DFT results

PBE run on ordered Sc0.75Al0.25N in Pm-3m finished: shear modulus (Hill average) = 158.7 GPa, Young's modulus (Hill average) = 378.0 GPa, elastic constant C11 = 381.4 GPa, elastic constant C12 = 115.0 GPa, elastic constant C44 = 178.5 GPa
MACE-MPA-0 (machine-learned potential) run on CuSnP2 in I-42d finished: shear modulus (Hill average) = 23.03 GPa, Young's modulus (Hill average) = 61.49 GPa, elastic constant C11 = 80.06 GPa, elastic constant C12 = 52.64 GPa, elastic constant C13 = 51.58 GPa, elastic constant C33 = 88.98 GPa
GFN1-xTB (tight binding) run on B6N5P in Cm finished: shear modulus (Hill average) = 271.5 GPa, Young's modulus (Hill average) = 633.5 GPa, Poisson's ratio (Hill average) = 0.167, Vickers hardness (empirical estimate) = 41.00 GPa, longitudinal speed of sound in a polycrystal = 14.27 km/s
SevenNet-l3i5 (machine-learned potential) run on MnSi2 in I4/mmm (remark: doubtful: it relaxed to a cell whose proportions differ from the given one's by over 8%) finished: shear modulus (Hill average) = 69.57 GPa, Young's modulus (Hill average) = 187.1 GPa, energy relative to the I4/mcm structure = -31.65 meV/atom, Poisson's ratio (Hill average) = 0.345, longitudinal speed of sound in a polycrystal = 7.547 km/s, transverse speed of sound in a polycrystal = 3.674 km/s
PET-MAD-S 1.6+D3(BJ) (machine-learned potential) run on Al6PAs3Sb2 in Pmm2 finished: shear modulus (Hill average) = 37.12 GPa, Young's modulus (Hill average) = 93.59 GPa, Poisson's ratio (Hill average) = 0.261, Vickers hardness (empirical estimate) = 5.605 GPa, longitudinal speed of sound in a polycrystal = 5.507 km/s, transverse speed of sound in a polycrystal = 3.132 km/s
PET-OMat-S (machine-learned potential) run on AgS3 in Im-3m finished: shear modulus (Hill average) = 28.70 GPa, Young's modulus (Hill average) = 74.86 GPa, elastic constant C11 = 103.3 GPa, elastic constant C12 = 43.78 GPa, elastic constant C44 = 28.03 GPa, Poisson's ratio (Hill average) = 0.304
PET-OMat-S (machine-learned potential) run on Ru2GeSi in P21 finished: shear modulus (Hill average) = 78.45 GPa, Young's modulus (Hill average) = 205.4 GPa, Poisson's ratio (Hill average) = 0.309, longitudinal speed of sound in a polycrystal = 5.611 km/s, transverse speed of sound in a polycrystal = 2.951 km/s, elastic Debye temperature = 408.1 K
MACE-MPA-0 (machine-learned potential) run on NaLiTa2O6 in R32 finished: shear modulus (Hill average) = 85.79 GPa, Young's modulus (Hill average) = 213.8 GPa, elastic constant C11 = 264.4 GPa, elastic constant C12 = 55.99 GPa, elastic constant C13 = 92.31 GPa, elastic constant C33 = 256.1 GPa
rigid-ion Morse (force field) run on TiSiO4 in I-4 finished: shear modulus (Hill average) = 34.39 GPa, Young's modulus (Hill average) = 93.33 GPa, elastic constant C11 = 132.7 GPa, elastic constant C12 = 96.50 GPa, elastic constant C44 = 52.79 GPa, Poisson's ratio (Hill average) = 0.357
MACE-MPA-0 (machine-learned potential) run on Al2B3N2P3 in Cm finished: shear modulus (Hill average) = 34.51 GPa, Young's modulus (Hill average) = 91.49 GPa
MACE-MPA-0 (machine-learned potential) run on CdZn3Se2Te2 in Pm finished: shear modulus (Hill average) = 19.45 GPa, Young's modulus (Hill average) = 50.95 GPa, Poisson's ratio (Hill average) = 0.310, longitudinal speed of sound in a polycrystal = 3.643 km/s, transverse speed of sound in a polycrystal = 1.911 km/s, elastic Debye temperature = 209.2 K
MACE-MPA-0 (machine-learned potential) run on LiBiO3 in R-3c finished: shear modulus (Hill average) = 50.51 GPa, Young's modulus (Hill average) = 130.6 GPa, elastic constant C11 = 180.3 GPa, elastic constant C12 = 76.77 GPa, elastic constant C13 = 70.52 GPa, elastic constant C33 = 153.0 GPa